tetragonal Ag₂ZnSiTe₄ (space group I4̄2m), temperature: 600, bands: hse06, carriers: electrons, doping: 19 | AMSET without the carriers' screening of phonons (r2SCAN's bands fitted to HSE06's, with spin-orbit coupling) | intrinsic electron–polar-phonon scattering rate at 600 K: 36.3 per ps | n-type Seebeck coefficient S (10¹⁹ cm⁻³, 600 K, AMSET): -182 μV/K
monoclinic CuAuAs₂Te₂ (space group Cc), temperature: 600, bands: hse06, carriers: electrons, doping: 19 | AMSET without the carriers' screening of phonons (r2SCAN's bands fitted to HSE06's, with spin-orbit coupling) | intrinsic electron–polar-phonon scattering rate at 600 K: 9.5 per ps | n-type electrical conductivity from AMSET at a carrier density of 10¹⁹ cm⁻³ and T = 600 K: 427 S/cm | n-type Seebeck coefficient S (10¹⁹ cm⁻³, 600 K, AMSET): -401 μV/K
monoclinic AgTe₄ (space group C2), temperature: 600, bands: hse06, carriers: electrons, doping: 19 | AMSET without the carriers' screening of phonons (r2SCAN's bands fitted to HSE06's, with spin-orbit coupling) | intrinsic electron–polar-phonon scattering rate at 600 K: 45.6 per ps | n-type Seebeck coefficient S (10¹⁹ cm⁻³, 600 K, AMSET): -371 μV/K
tetragonal MgGa₂GeSb₄ (space group I4̄2m), temperature: 600, bands: hse06, carriers: electrons, doping: 19 | AMSET without the carriers' screening of phonons (r2SCAN's bands fitted to HSE06's, with spin-orbit coupling) | intrinsic electron–polar-phonon scattering rate at 600 K: 6.1 per ps | n-type Seebeck coefficient S (10¹⁹ cm⁻³, 600 K, AMSET): -174 μV/K
ZnSb2 (space group P41212), temperature: 600, carriers: electrons, doping: 19 | r²SCAN | intrinsic electron–polar-phonon scattering rate at 600 K: 13.2 per ps | conduction-band deformation potential: 1.6 eV | electronic dielectric constant supplied to AMSET: 12.9
CdZnSb3As (space group P41), temperature: 600, bands: hse06, carriers: electrons, doping: 19 | AMSET without the carriers' screening of phonons (r2SCAN's bands fitted to HSE06's, with spin-orbit coupling) | intrinsic electron–polar-phonon scattering rate at 600 K: 24.0 per ps | n-type Seebeck coefficient S (10¹⁹ cm⁻³, 600 K, AMSET): -456 μV/K
rhombohedral ordered KNaSnSbI₀.₅Br₀.₅ (space group R3m), temperature: 600, bands: hse06, carriers: electrons, doping: 19 | AMSET without the carriers' screening of phonons (r2SCAN's bands fitted to HSE06's, with spin-orbit coupling) | intrinsic electron–polar-phonon scattering rate at 600 K: 135.7 per ps | n-type Seebeck coefficient S (10¹⁹ cm⁻³, 600 K, AMSET): -438 μV/K
tetragonal Zn₂BiSb₃ (space group P4₁), temperature: 600, bands: hse06, carriers: electrons, doping: 19 | AMSET without the carriers' screening of phonons (r2SCAN's bands fitted to HSE06's, with spin-orbit coupling) | intrinsic electron–polar-phonon scattering rate at 600 K: 14.9 per ps | n-type Seebeck coefficient S (10¹⁹ cm⁻³, 600 K, AMSET): -456 μV/K